First-principles data

compound & symmetry & system & theory & remark & result \\
\hline
beta-gallia & - & (v_O–C_O) defect complex, on the O site with 4 Ga neighbours at a mean 2.01 Å and the O site with 3 Ga neighbours at a mean 1.87 Å, net spin 1 μB at charge -1 and 0 μB at charge -2, in a metastable form at charge -1 & HSE06 + one-dimensional multiphonon theory & one charge is never the lowest (negative U); the carrier changes its orbital on the way; the host also self-traps holes; from an extrapolated curve; other routes probably dominate; such values missed their lab check badly, and real capture can be far faster & direct MPE hole capture cross section at 300 K (initial charge -2) 2.4e-22 cm²; direct MPE hole capture cross section at 150 K (initial charge -2) 3.9e-23 cm²; direct MPE hole capture cross section at 450 K (initial charge -2) 2.9e-21 cm²; direct multiphonon hole capture coefficient at 300 K for the defect in charge state -2 1.5e-15 cm³/s; E_a of the hole-capture cross-section σ_p(T) around 300 K (initial charge state q = -2) 0.13 eV \\
monoclinic zirconium oxide & - & Cu_Zr, net spin 1 μB at charge -2 and 0 μB at charge -3 & r2SCAN + one-dimensional multiphonon theory with HSE06 coupling & such values missed their lab check badly, and real capture can be far faster & σ_n(T = 300 K) for direct multiphonon capture of an electron at a defect of charge -2 2e-19 cm² \\
diamond cubic elemental silicon & Fd-3m & (Si_i–Pt_Si) defect complex, net spin 1 μB at charge +1 and 0 μB at charge 0 & HISS + one-dimensional multiphonon theory with HSE06 coupling & it has rearranged away from the named sites; from an extrapolated curve; near or past the s-wave limit, so it only shows fast capture; such values missed their lab check badly, and real capture can be far faster & direct MPE hole capture cross section at 300 K (initial charge 0) 2.5e-13 cm² \\
4H-carborundum & - & (H_i–Cl_C) defect complex, on the hexagonal site of C, net spin 0 μB at charge 0 and 1 μB at charge -1 & DD-r2SCAN + one-dimensional multiphonon theory with HSE06 coupling & a lower electronic state was found; the carrier changes its orbital on the way; depends on the cell's size; from an extrapolated curve; such values missed their lab check badly, and real capture can be far faster & σ_n(T = 300 K) for direct multiphonon capture of an electron at a defect of charge 0 2.2e-15 cm² \\